Calculated properties

hydroxyl-covered β-Ga$_2$O$_3$(010) surface bearing 5.8 terminal and 5.8 bridging OH groups nm⁻², reaction O-H* + MgCp2 → O-Mg(C5H5)* + CpH (first ligand exchange), 1.37 nm² supercell by r²SCAN+rVV10 => interatomic distance of the newly created Mg-O bond in the reaction product 2.17 angstrom